DFT results

ordered Sn0.25Si0.75 (P3m1, #156), +2.4% [1-100] uniaxial strain by DFT (r2SCAN) → lowest Γ-point phonon frequency excluding acoustic modes (imaginary reported as negative) 74.84 cm^-1